{"compound": "reaction of Si(OSiH3)2(OH)–OSiH3 (model compound for SiO2) with HF and the H3O⁺ ion that cleaves the Si–O linkage in water", "system": "microsolvated by 3 additional H2O, c(preassociated etchant) = 1 mol/L, associative path", "method": "B3LYP-D4/C-PCM", "remark": "this method missed its lab check", "increase in Gibbs energy at 25 °C across the pair of points setting the barrier in ωB97M-V [kJ mol⁻¹]": 75.7}
{"compound": "wet-etch step in which H3PO4 in water breaks the Si-O bond of the SiO2 cluster model Si(OH)F2-OSiH3", "system": "explicit solvation by 3 further H2O, 1 mol dm⁻³ etchant, by an associative mechanism", "method": "B3LYP-D4/C-PCM", "remark": "this method missed its lab check", "increase in Gibbs energy at 25 °C across the pair of points setting the barrier in ωB97M-V [kJ mol⁻¹]": 46.9}
{"compound": "neutral aqueous hydrolysis of GeH2(SiH3)–SiH3 (a cluster mimicking SiGe) at the Ge–Si bond", "system": "3 additional explicit water molecules, pure water, direct pathway without an adduct", "method": "B3LYP-D4/C-PCM", "remark": "this method missed its lab check; ωB97M-V's barriers for Ge and SiGe are far above those from measured etch rates", "increase in Gibbs energy at 25 °C across the pair of points setting the barrier in ωB97M-V [kJ mol⁻¹]": 204.1}
{"compound": "aqueous-phase reaction in which peroxyacetic acid oxidizes the Ge-Ge bond of the germanium model cluster GeH(GeH3)2-GeH3", "system": "microsolvated by 3 additional waters, 1 mol/L etchant, concerted oxidation", "method": "B3LYP-D4/C-PCM", "remark": "this method missed its lab check; B3LYP-D4 and ωB97M-V disagree, so the saddle may be misplaced; ωB97M-V's barriers for Ge and SiGe are far above those from measured etch rates", "increase in Gibbs energy at 25 °C across the pair of points setting the barrier in ωB97M-V [kJ mol⁻¹]": 114.9}
{"compound": "wet-etch step in which HBr in water breaks the In-As bond of the InAs cluster model In(OH)2(H2O)-AsH2", "system": "pathway with the new ligand coordinating to the metal first, 3 additional explicit waters, preformed etchant complex at 1 mol/L", "method": "B3LYP-D4/C-PCM", "remark": "this method missed its lab check; the metal has fewer neighbors than in many solids, so may react far more easily than its film; the metal may hold too few waters; ωB97M-V's barriers on metals are below measured ones", "increase in Gibbs energy at 25 °C across the pair of points setting the barrier in ωB97M-V [kJ mol⁻¹]": 99.7}
{"compound": "HF-aided reaction of liquid water with SiH(SiH3)2-Cl (a cluster model of silicon after a halogen etch) that breaks the Si-Cl bond", "system": "explicit solvation by 3 further H2O, 1 mol dm⁻³ etchant, by an associative mechanism", "method": "B3LYP-D4/C-PCM", "remark": "this method missed its lab check; rough, as its top isn't a saddle", "increase in Gibbs energy at 25 °C across the pair of points setting the barrier in ωB97M-V [kJ mol⁻¹]": 44.1}
{"compound": "aqueous cleavage of the B-N bond of B(NH2)(OH)-NHB(NH2)2 (a cluster model of boron nitride) by F⁻", "system": "explicit solvation by 3 further H2O, 1 mol dm⁻³ etchant, by an associative mechanism", "method": "B3LYP-D4/C-PCM", "remark": "this method missed its lab check", "increase in Gibbs energy at 25 °C across the pair of points setting the barrier in ωB97M-V [kJ mol⁻¹]": 103.0}
{"compound": "the aqueous cleavage of the Si-N bond of Si(NH2)2-NH in the ring Si(NH2)2NH(SiH2NH)2 (a cluster model of silicon nitride) by F⁻", "system": "3 further explicit waters, etchant at 1 mol/L, associative path", "method": "B3LYP-D4/C-PCM", "remark": "this method missed its lab check; ωB97M-V's Si-N barriers are far below those from measured etch rates", "increase in Gibbs energy at 25 °C across the pair of points setting the barrier in ωB97M-V [kJ mol⁻¹]": 89.8}
{"compound": "Si-O bond breaking by HF2⁻(aq) in SiO2 modeled as a Si(OH)F2-OSiH3 cluster", "system": "explicit solvation by 4 further H2O, 1 mol dm⁻³ etchant, by an associative mechanism", "method": "B3LYP-D4/C-PCM", "remark": "this method missed its lab check", "increase in Gibbs energy at 25 °C across the pair of points setting the barrier in ωB97M-V [kJ mol⁻¹]": 33.9}
{"compound": "etch reaction in which H3PO4 in water breaks the Zn-O bond of Zn(OH)(H2O)2-OGa(OH)2(H2O) (a cluster mimicking IGZO, ITO or another oxide of In, Ga, Zn or Sn)", "system": "3 additional explicit water molecules, 1 M etchant, pathway in which the metal first binds the incoming group", "method": "B3LYP-D4/C-PCM", "remark": "this method missed its lab check; the metal has fewer neighbors than in many solids, so may react far more easily than its film; the metal may hold too few waters; ωB97M-V's barriers on metals are below measured ones; forms with a further bridge, which can be much lower, were left out", "increase in Gibbs energy at 25 °C across the pair of points setting the barrier in ωB97M-V [kJ mol⁻¹]": 10.1}
{"compound": "aqueous oxidation of the Si-H bond of Si(SiH3)3-H (a cluster model of silicon) by H2O2 with HF", "system": "1 mol dm⁻³ preassociated etchant, 3 further water molecules treated explicitly, oxidation in one elementary step", "method": "B3LYP-D4/C-PCM", "remark": "this method missed its lab check; B3LYP-D4 and ωB97M-V disagree, so the saddle may be misplaced", "increase in Gibbs energy at 25 °C across the pair of points setting the barrier in ωB97M-V [kJ mol⁻¹]": 121.1}
{"compound": "the aqueous cleavage of the Si-C bond of Si(OH)F2-CH2SiH3 (a cluster model of SiC or SiCO) by OH⁻", "system": "3 further explicit waters, etchant at 1 mol/L, associative path", "method": "B3LYP-D4/C-PCM", "remark": "this method missed its lab check", "increase in Gibbs energy at 25 °C across the pair of points setting the barrier in ωB97M-V [kJ mol⁻¹]": 135.2}
{"compound": "aqueous cleavage of the Si-O bond of Si(OSi(OH)3)2F-OSi(OH)3 (a cluster model of SiO2) by H3PO4", "system": "explicit solvation by 3 further H2O, 1 mol dm⁻³ etchant, by an associative mechanism", "method": "B3LYP-D4/C-PCM", "remark": "this method missed its lab check", "increase in Gibbs energy at 25 °C across the pair of points setting the barrier in ωB97M-V [kJ mol⁻¹]": 47.8}
{"compound": "reaction Sn(OH)3-OSn(OH)2CH3 + H3PO4 (aqueous Sn–O cleavage, tin-oxo resist cluster model)", "system": "3 additional explicit water molecules, 1 M etchant, pathway in which the metal first binds the incoming group", "method": "B3LYP-D4/C-PCM", "remark": "this method missed its lab check; rough, as its top isn't a saddle; the metal has fewer neighbors than in many solids, so may react far more easily than its film; the metal may hold too few waters; ωB97M-V's barriers on metals are below measured ones; forms with a further bridge, which can be much lower, were left out", "increase in Gibbs energy at 25 °C across the pair of points setting the barrier in ωB97M-V [kJ mol⁻¹]": 49.7}
{"compound": "the aqueous cleavage of the Si-Si bond of Si(SiH3)2(OH)-SiH3 (a cluster model of silicon) by HF", "system": "4 further explicit waters, etchant at 1 mol/L, associative path", "method": "B3LYP-D4/C-PCM", "remark": "this method missed its lab check", "increase in Gibbs energy at 25 °C across the pair of points setting the barrier in ωB97M-V [kJ mol⁻¹]": 111.2}
{"compound": "aqueous-phase hydrolysis of the Ga-Sb linkage by H3O⁺ in the GaCl2(H2O)-SbH2 cluster representing GaSb", "system": "with 3 extra water molecules treated explicitly, 1 mol L⁻¹ etchant, via hydrolysis", "method": "B3LYP-D4/C-PCM", "remark": "this method missed its lab check; the metal has fewer neighbors than in many solids, so may react far more easily than its film; the metal may hold too few waters; ωB97M-V's barriers on metals are below measured ones", "increase in Gibbs energy at 25 °C across the pair of points setting the barrier in ωB97M-V [kJ mol⁻¹]": 80.1}
{"compound": "the aqueous cleavage of the Si-N bond of SiCl(OH)2-NHSiH3 (a cluster model of nitride with leftover Cl) by HF with H3O⁺", "system": "3 further explicit waters, etchant at 1 mol/L, its parts already together, associative path", "method": "B3LYP-D4/C-PCM", "remark": "this method missed its lab check; ωB97M-V's Si-N barriers are far below those from measured etch rates", "increase in Gibbs energy at 25 °C across the pair of points setting the barrier in ωB97M-V [kJ mol⁻¹]": 48.1}
{"compound": "Si-H bond cleavage in SiH(GeH3)2-H (SiGe cluster model) by aqueous OH⁻", "system": "explicit solvation by 3 further H2O, 1 mol dm⁻³ etchant, by an associative mechanism", "method": "B3LYP-D4/C-PCM", "remark": "this method missed its lab check", "increase in Gibbs energy at 25 °C across the pair of points setting the barrier in ωB97M-V [kJ mol⁻¹]": 95.6}
{"compound": "Si-Si bond breaking by HF in the presence of H3O⁺ in water for silicon modeled as a SiH(SiH3)2-SiH3 cluster", "system": "microsolvated by 3 additional H2O, c(preassociated etchant) = 1 mol/L, associative path", "method": "B3LYP-D4/C-PCM", "remark": "this method missed its lab check", "increase in Gibbs energy at 25 °C across the pair of points setting the barrier in ωB97M-V [kJ mol⁻¹]": 167.3}
{"compound": "aqueous reaction of HF plus H3O⁺ with Si(OH)3-OB(OH)2 (a cluster representing borosilicate glass) that breaks the Si-O bond", "system": "microsolvated by 3 additional H2O, c(preassociated etchant) = 1 mol/L, associative path", "method": "B3LYP-D4/C-PCM", "remark": "this method missed its lab check", "increase in Gibbs energy at 25 °C across the pair of points setting the barrier in ωB97M-V [kJ mol⁻¹]": 53.3}
{"compound": "aqueous cleavage of the Si-O bond of Si(CH3)3-OSiH3 (a cluster model of a low-k organosilicate) by acetic acid", "system": "explicit solvation by 3 further H2O, 1 mol dm⁻³ etchant, by an associative mechanism", "method": "B3LYP-D4/C-PCM", "remark": "this method missed its lab check", "increase in Gibbs energy at 25 °C across the pair of points setting the barrier in ωB97M-V [kJ mol⁻¹]": 122.6}
{"compound": "aqueous cleavage of the Al-O bond of [Al(H2O)5-OH2]³⁺ by water", "system": "solvent exchange reaction in pure water, 3 more waters included explicitly", "method": "B3LYP-D4/C-PCM", "remark": "this method missed its lab check; continuum solvation is poor at so high a charge; ωB97M-V's barriers on metals are below measured ones", "increase in Gibbs energy at 25 °C across the pair of points setting the barrier in ωB97M-V [kJ mol⁻¹]": 47.1}
{"compound": "aqueous-phase reaction of F⁻ with SiH(OH)2–OSiH3 (HSQ cluster model) that breaks the Si–O bond", "system": "explicit solvation by 3 further H2O, 1 mol dm⁻³ etchant, by an associative mechanism", "method": "B3LYP-D4/C-PCM", "remark": "this method missed its lab check", "increase in Gibbs energy at 25 °C across the pair of points setting the barrier in ωB97M-V [kJ mol⁻¹]": 64.8}
{"compound": "Ge-Si bond breaking by OH⁻(aq) in SiGe modeled as a GeH(GeH3)(SiH3)-SiH3 cluster", "system": "direct reaction in 1 M etchant without forming an adduct, 3 extra explicit solvent waters", "method": "B3LYP-D4/C-PCM", "remark": "this method missed its lab check; ωB97M-V's barriers for Ge and SiGe are far above those from measured etch rates", "increase in Gibbs energy at 25 °C across the pair of points setting the barrier in ωB97M-V [kJ mol⁻¹]": 127.7}
{"compound": "aqueous cleavage of the In-O bond of In(OH)2(H2O)-OIn(OH)2(H2O) (a cluster model of In2O3) by oxalic acid", "system": "3 additional explicit water molecules, 1 M etchant, pathway in which the metal first binds the incoming group", "method": "B3LYP-D4/C-PCM", "remark": "this method missed its lab check; rough, as its top isn't a saddle; the metal has fewer neighbors than in many solids, so may react far more easily than its film; the metal may hold too few waters; ωB97M-V's barriers on metals are below measured ones; forms with a further bridge, which can be much lower, were left out", "increase in Gibbs energy at 25 °C across the pair of points setting the barrier in ωB97M-V [kJ mol⁻¹]": 56.7}
{"compound": "aqueous Si–N bond cleavage in Si(OH)3-NHSiH3 (Si3N4 cluster model) by H2O with the assistance of HF", "system": "explicit solvation by 3 further H2O, 1 mol dm⁻³ etchant, by an associative mechanism", "method": "B3LYP-D4/C-PCM", "remark": "this method missed its lab check; ωB97M-V's Si-N barriers are far below those from measured etch rates", "increase in Gibbs energy at 25 °C across the pair of points setting the barrier in ωB97M-V [kJ mol⁻¹]": 41.7}
{"compound": "Si-O hydrolysis aided by F⁻ (aqueous, SiO2 modeled as the cluster Si(OH)2F-OSiH3)", "system": "explicit solvation by 3 further H2O, 1 mol dm⁻³ etchant, by an associative mechanism", "method": "B3LYP-D4/C-PCM", "remark": "this method missed its lab check", "increase in Gibbs energy at 25 °C across the pair of points setting the barrier in ωB97M-V [kJ mol⁻¹]": 48.5}
{"compound": "the aqueous oxidation of the Si-Si bond of SiH(OSiH3)2-SiH3 (a cluster model of silicon's native oxide) by peracetic acid", "system": "3 further explicit waters, etchant at 1 mol/L, multistep oxidation", "method": "B3LYP-D4/C-PCM", "remark": "this method missed its lab check", "increase in Gibbs energy at 25 °C across the pair of points setting the barrier in ωB97M-V [kJ mol⁻¹]": 72.2}
{"compound": "silicon nitride wet-etch step in which aqueous H3O⁺ breaks the Si-N bond of the model cluster Si(NH2)2F-NHSiH3 by acid hydrolysis", "system": "explicit solvation by 2 further H2O, 1 mol dm⁻³ etchant, by an associative mechanism", "method": "B3LYP-D4/C-PCM", "remark": "this method missed its lab check; probably overstates the barrier, as another protonated group would leave first; another path, with a much lower barrier, may be taken instead; ωB97M-V's Si-N barriers are far below those from measured etch rates", "increase in Gibbs energy at 25 °C across the pair of points setting the barrier in ωB97M-V [kJ mol⁻¹]": 50.2}
{"compound": "aqueous cleavage of the Sb-O bond of Sb(OH)2-OSb(OH)2 (a cluster model of the native oxide of a III-V compound of Sb) by HF with H3O⁺", "system": "microsolvated by 3 additional H2O, c(preassociated etchant) = 1 mol/L, associative path", "method": "B3LYP-D4/C-PCM", "remark": "this method missed its lab check; rough, as its top isn't a saddle", "increase in Gibbs energy at 25 °C across the pair of points setting the barrier in ωB97M-V [kJ mol⁻¹]": -5.0}
{"compound": "wet-chemical oxidation of the Ge–Ge bond in the germanium model GeH2(OH)-GeH3 with aqueous H2O2 as the oxidant", "system": "stepwise oxidative pathway, 1 M etchant, 3 added explicit waters", "method": "B3LYP-D4/C-PCM", "remark": "this method missed its lab check; ωB97M-V's barriers for Ge and SiGe are far above those from measured etch rates", "increase in Gibbs energy at 25 °C across the pair of points setting the barrier in ωB97M-V [kJ mol⁻¹]": 136.3}
{"compound": "Ge-H bond cleavage in Ge(GeH3)2(SiH3)-H (a cluster model of SiGe) by F⁻ in aqueous solution", "system": "direct reaction in 1 M etchant without forming an adduct, 3 extra explicit solvent waters", "method": "B3LYP-D4/C-PCM", "remark": "this method missed its lab check; ωB97M-V's barriers for Ge and SiGe are far above those from measured etch rates", "increase in Gibbs energy at 25 °C across the pair of points setting the barrier in ωB97M-V [kJ mol⁻¹]": 171.2}